BEEF-vdW on rev-vdW-DF2 geometries run on clean RuAl(110) surface, ordered monolayer of the sulfonic acid C4H10O3S (R-SO3H → RSO3* + ½ H2, R = butyl), 3.99 molecules per nm², 1 per cell (remark: this kind of calculation missed its lab check; r2SCAN+rVV10's magnetism here may be an artefact; such changes were mostly too negative) finished: work-function modification Δϕ due to the coating = -0.48 eV
HSE06 run on Si-I, pair made of substitutional Bi and substitutional C, net spin 1 μB at charge 0 and 0 μB at charge -1 (remark: such values missed their lab check) finished: reorganisation energy λ for q = 0, starting at the q = -1 equilibrium geometry = 0.16 eV, Huang–Rhys factor for lattice relaxation after the charge-state change -1 → 0, evaluated in charge state 0 = 5.8, ħΩ (charge 0, 0/-1 configuration coordinate) = 27 meV, reorganisation energy λ for q = -1, starting at the q = 0 equilibrium geometry = 0.13 eV, Huang–Rhys factor for lattice relaxation after the charge-state change 0 → -1, evaluated in charge state -1 = 5.1, ħΩ (charge -1, 0/-1 configuration coordinate) = 26 meV
RPBE//r²SCAN+rVV10 run on low-cristobalite SiO2(101) with 4.9 single silanol groups per square nanometre, reaction O-Fe(iPr-amd)* + NH3 → O-Fe(NH2)* + HiPr-amd (co-reactant's ligand exchange; following O-H* + Fe(iPr-amd)2 → O-Fe(iPr-amd)* + HiPr-amd; the grafted Fe is bonded to one O and one OH of the surface; iPr-amd = N,N'-diisopropylacetamidinato), 1.63 nm² cell (remark: r2SCAN+rVV10 missed its lab check on barriers) finished: barrier height referenced to the adsorbed state = 0.68 eV, ETS relative to separated reactants = 0.22 eV, ΔE‡_rev (adsorbed products) = 0.19 eV, overall activation energy, largest rise from any state to a later one, with desorption included = 0.68 eV
r²SCAN on HSE06 geometries run on baddeleyite-type HfO2, pair made of La on the Hf site and Ta on the Hf site, charge -1, spin 1/2, about C1 symmetry, nucleus: O with 1 Hf at 2.01 Å, 1 Ta at 2.02 Å and 1 La at 2.40 Å, 2.02 Å from the atom with the most spin finished: e²qQ/h for ¹⁷O = -2.00 MHz, atomic spin population (Voronoi partitioning) = 0.038 electrons
HSE06 run on zircon-type ZrSiO4, Ru at an interstitial site finished: nearest-neighbor Ru-O distance (charge state +5) = 1.80 Å, nearest-neighbor Ru-O distance (charge state +4) = 1.95 Å, nearest-neighbor Ru-O distance (charge state +3) = 1.98 Å, nearest-neighbor Ru-O distance (charge state +2) = 2.03 Å, nearest-neighbor Ru-O distance (charge state +1) = 2.04 Å, nearest-neighbor Ru-O distance (charge state 0) = 2.01 Å
DD-PBE0 on HSE06 geometries run on wurtzite AlN, pair made of Ca on the Al site and Hf on the Al site, charge -1, spin 1/2, about C1 symmetry, nucleus: Ca with 4 N at 2.19 to 2.24 Å, part of the defect, 3.11 Å from the atom with the most spin (remark: the isotropic part lacks core polarization) finished: ⁴³Ca Fermi contact coupling = -0.59 MHz, anisotropic ⁴³Ca hyperfine constant b (A∥ = a + 2b) = -0.94 MHz
r²SCAN+rVV10 run on p(2×2) asymmetric-dimer phase of clean Si0.5Ge0.5(100), Si atom (bonded to 2 H and 2 I) of intact adsorbed SiH2I2, coverage 0.82 per nm² (remark: one random arrangement of the alloy; at best metastable, as a reacted form is lower) finished: length of the shortest silicon–hydrogen bond = 1.47 Å, distance from Si to its farthest bonded H neighbor = 1.48 Å, length of the shortest silicon–iodine bond = 2.43 Å, distance from Si to its farthest bonded I neighbor = 2.51 Å, height above the topmost non-hydrogen atom of the adsorbate-free surface = 2.1 Å
HSE06 run on C vacancy with 3 N in place of 3 Si beside it near the interface of SiO2 on the polar faces of 4H-SiC, 3.8 Å into the 4H-SiC from interface 1, the Si face, (0001), of 4H-SiC against SiO2 (remark: one site in one model; a broken-symmetry spin state) finished: maximum Hirshfeld spin moment on a single atom (C), charge state -2 = 0.46 Bohr magnetons
rev-vdW-DF2 run on Ir(111) covered by a quarter monolayer of fcc-hollow O in a (2×2) structure, band of the antisymmetric Ir-O stretch of O bonded to two Ir and Ru (one mode per cell) at the reacting site after the step RuCp2 → Ru(C5H5)* + C5H5*, 1.0 nm² cell (remark: not checked against measurements; the product may have lower forms) finished: out-of-plane IR intensity per cell = 0.0 km/mol
r²SCAN+rVV10 run on a free-standing (110) film of 6 cation layers cut from rutile (P42/mnm) TiO2, 2×1 cell, bare, doped with 1 Ce for Ti per 38 Å² cell, dopants in the second cation layer (remark: not checked against measurements) finished: ⟨ECoN⟩ of Ce = 5.9, average bond length around cerium = 2.170 Å, average atoms-in-molecules (AIM) charge on cerium = 2.38 e, average change in host bond vectors far from the dopant sites = 0.01 Å
r²SCAN+rVV10 run on 4-cation-layer (0001) free-standing slab of La2O3 in the hexagonal P-3m1 phase, indexed on a 3.9 × 3.9 × 6.1 Å cell, 2×2 cell, with 1 H2O taken up on each face per 53 Å² cell (remark: not checked against measurements; it may have no barrier to the lower form; only metastable) finished: Δd_1,2/d_bulk (cation layers counted from the surface, average of both surfaces) = 0.2 %, Δd_2,3/d_bulk (cation layers counted from the surface, average of both surfaces) = 2.0 %
PBEsol on HSE06 geometries run on ZB InP, In-on-P antisite defect, charge -1, spin 1/2, about Cs symmetry, nucleus: P with 4 In at 2.54 to 2.61 Å, 4.14 Å from the atom with the most spin, mean of 2 alike (remark: the isotropic part lacks core polarization; in a test radical the isotropic part was over 25% off the all-electron value) finished: ³¹P isotropic hyperfine interaction a_iso = 65.9 MHz, axial hyperfine parameter b of phosphorus-31 (with A∥ = a + 2b) = 15.4 MHz
DD-PBE0 on HSE06 geometries run on argutite (GeO2), Sc on the Ge site, charge 0, spin 1/2, about Cs symmetry, nucleus: O with 2 Ge at 1.82 to 1.84 Å and 1 Sc at 2.02 Å, 2.86 Å from the atom with the most spin, mean of 2 alike (remark: the sign means little, as η is near 1) finished: e²qQ/h for ¹⁷O = 5.76 MHz
PBEsol ΔSCF on HSE06 geometries run on Si2N2O film on the Si(001) substrate, N atom (bonded to 3 Si at 1.74 to 1.80 Å; 1.5 Å from the defect's centre; 4.6 Å into the amorphous Si2N2O from the interface) at an N vacancy (charge +1; 4.6 Å into the amorphous Si2N2O from the interface) in a stack (remark: atoms' shifts narrowly missed their lab check; one small model of the interface) finished: ΔEB(N 1s) referenced to the average line position inside the a-Si2N2O layer without the defect = 0.54 eV, initial-state part of ΔEB(N 1s) w.r.t. the mean EB of interior sites in amorphous Si2N2O with the defect absent = 0.80 eV, N 1s CLS, screening part (ref. mean line inside defect-free a-Si2N2O) = -0.26 eV
r²SCAN on HSE06 geometries run on monoclinic ZrO2 in P21/c, pair made of Ga on the Zr site and Ti on the Zr site, charge 0, spin 1/2, about C1 symmetry, nucleus: O with 1 Ga at 1.92 Å, 1 Ti at 2.02 Å and 1 Zr at 2.13 Å, 2.49 Å from the atom with the most spin (remark: a lower, rearranged state exists) finished: e²qQ/h for ¹⁷O = 3.82 MHz, atomic spin population (Voronoi partitioning) = 0.066 electrons
B3LYP-D4/C-PCM run on transition state in the aqueous cleavage of the Ge-Ge bond of Ge(GeH3)2(OH)-GeH3 (a cluster model of germanium) by acid hydrolysis with H3O⁺, 3 further explicit waters, etchant at 1 mol/L, direct path with no adduct; at this point: Ge-O forms, Ge-Ge breaks and H transfer finished: length of the Ge–Ge bond to the leaving group = 3.622 Å, imaginary frequency (absolute value) = 45 cm⁻¹, length of the partially formed Ge-O bond = 1.900 Å, ∠(forming bond, bond to LG) = 156 deg